First-principles data

Task: estimate the GGA-PBEsol result for rhombohedral Li₂VNbO₆ (lithium vanadium niobium oxide) (R3).
Answer: hole effective mass (harmonic mean over directions) 2.373 mₑ

Task: estimate the TPSS result for Ga3Al2PAs4 (R3m).
Answer: hole effective mass (harmonic mean over directions) 0.151 mₑ

Q: What does GGA-PBEsol give for rhombohedral ordered Al₀.₄Ga₀.₆N (R3m)?
A: The hole effective mass (harmonic mean over directions) is 0.535 mₑ.

Q: What does r²SCAN give for Pb4S2SeTe (Pm)?
A: The hole effective mass (harmonic mean over directions) is 0.212 mₑ.

Task: estimate the GGA-PBEsol result for cubic ordered Ge₀.₅Si₀.₅O₂ (F-43m) (remark: doubtful).
Answer: hole effective mass (harmonic mean over directions) 1.692 mₑ

Task: estimate the r²SCAN result for monoclinic ordered Mg₀.₄Zn₀.₆O (Cm) ((001) in-plane biaxial strain of -1.5%, no out-of-plane cell relaxation) (remark: doubtful).
Answer: hole effective mass (harmonic mean over directions) 0.860 mₑ

Task: estimate the r²SCAN result for rhombohedral Ti₂Ni₂InP (titanium nickel indium phosphide) (R3m) (remark: doubtful: the gap is so narrow that the bands may be inverted).
Answer: hole effective mass (harmonic mean over directions) 0.666 mₑ

Q: What does GGA-PBE give for Sc3Al2N5 (Immm)?
A: The hole effective mass (harmonic mean over directions) is 0.420 mₑ.

Task: estimate the PBE+D3 result for trigonal Si₃P₄ (P31c).
Answer: hole effective mass (harmonic mean over directions) 1.538 mₑ

Q: What does LDA give for rhombohedral ordered HTa₀.₅Nb₀.₅O₃ (R-3)?
A: The hole effective mass (harmonic mean over directions) is 0.710 mₑ.

Q: What does LDA give for CdZnS2 (P63mc) (-2% biaxial strain in the (10-10) plane)?
A: The hole effective mass (harmonic mean over directions) is 0.391 mₑ, the E(ε) − E(0) is 5.904 meV atom⁻¹ and the average in-plane stress (σxx + σyy)/2 (tensile > 0) is -2.219 GPa.

Q: What does GGA-PBEsol give for Hf3ZrO8 (P-4m2) (remark: doubtful)?
A: The hole effective mass (harmonic mean over directions) is 1.197 mₑ.

Q: What does GGA-PBEsol give for monoclinic ordered Ga₀.₅Al₀.₅As₀.₅P₀.₅ (Pm) (-4.5% strain applied along the [010] axis)?
A: The hole effective mass (harmonic mean over directions) is 0.221 mₑ, the E(ε) − E(0) is 17.84 meV atom⁻¹ and the uniaxial tensile stress (negative in compression) is -5.955 GPa.

Q: What does GGA-PBEsol give for trigonal BaK₂S₂ (barium potassium sulfide) (P-3m1) (+0.5% strain applied along the [11-20] axis) (remark: doubtful)?
A: The hole effective mass (harmonic mean over directions) is 2.461 mₑ.

Q: What does SCAN give for ScAlO3 (I4/mcm) (remark: doubtful)?
A: The hole effective mass (harmonic mean over directions) is 1.109 mₑ.

Q: What does LDA give for hexagonal Y₂LuScO₆ (yttrium lutetium scandium oxide) (P-6m2)?
A: The hole effective mass (harmonic mean over directions) is 1.090 mₑ.

Q: What does GFN1-xTB (tight binding) give for trigonal ordered Ge₀.₂₅Si₀.₇₅C (P3m1)?
A: The hole effective mass (harmonic mean over directions) is 1.093 mₑ.

Q: What does GGA-PBE give for an atomically thin sheet of AgInI₂ (silver indium iodide) (remark: doubtful)?
A: The hole effective mass (harmonic mean over directions) is 0.831 mₑ.

Q: What does revPBE+SOC give for tetragonal KMgYN₂ (potassium magnesium yttrium nitride) (P-4m2) (under an applied pressure of 3 GPa) (remark: doubtful)?
A: The hole effective mass (harmonic mean over directions) is 2.782 mₑ.

Q: What does GGA-PBE give for hexagonal ordered YIn₀.₅Ga₀.₅O₃ (P-6m2)?
A: The hole effective mass (harmonic mean over directions) is 1.226 mₑ.

Task: estimate the PBE+D3(BJ) result for monoclinic Li₂P₃ (lithium phosphide) (C2/m).
Answer: hole effective mass (harmonic mean over directions) 0.749 mₑ

Q: What does r2SCAN+D4 give for an atomically thin sheet of indium(II) sulfide (InS) (uniaxial strain of +1.6% in the sheet plane, transverse to the shortest primitive vector, no Poisson relaxation) (remark: doubtful)?
A: The hole effective mass (harmonic mean over directions) is 3.283 mₑ.

Q: What does revPBE give for A-type yttrium sesquioxide (P-3m1)?
A: The hole effective mass (harmonic mean over directions) is 0.916 mₑ.

Q: What does RPBE give for orthorhombic Pb₂SnTiO₆ (lead tin titanium oxide) (Amm2) (remark: doubtful)?
A: The hole effective mass (harmonic mean over directions) is 0.716 mₑ.

Q: What does LDA give for trigonal Al₃P₂As (P3m1)?
A: The hole effective mass (harmonic mean over directions) is 0.303 mₑ.

Q: What does GLLB-SC give for rhombohedral HfSiC₂ (R3m)?
A: The hole effective mass (harmonic mean over directions) is 1.177 mₑ.

Q: What does GGA-PBEsol give for ScTaO4 (Cmc21) (at 6 GPa) (remark: doubtful)?
A: The hole effective mass (harmonic mean over directions) is 2.574 mₑ.

Q: What does r²SCAN give for monoclinic Si₈CGe₇ (C2) (-0.75% isotropic strain within the (001) plane)?
A: The hole effective mass (harmonic mean over directions) is 0.225 mₑ.

Q: What does PBE+D3 give for Sn3GeSi2N8 (Pm) (-3.6% biaxial strain in the (001) plane, other dimensions held) (remark: doubtful)?
A: The hole effective mass (harmonic mean over directions) is 1.531 mₑ.

Task: estimate the GGA-PBE result for KCu2VSe4 (Ama2) (-3% biaxial strain in the (100) plane).
Answer: hole effective mass (harmonic mean over directions) 0.931 mₑ, E(ε) − E(0) 8.181 meV atom⁻¹ and average in-plane stress (σxx + σyy)/2 (tensile > 0) -1.718 GPa

Q: What does GGA-PBEsol give for LaBiAl2O6 (R32)?
A: The hole effective mass (harmonic mean over directions) is 1.596 mₑ.

Q: What does WC give for Cu2GaAlTe4 (I-4)?
A: The hole effective mass (harmonic mean over directions) is 0.161 mₑ.